DFT results

[r²SCAN+rVV10] GdAs₂₃Te₁₂Se₂₄ in Cm: B0 = 26 GPa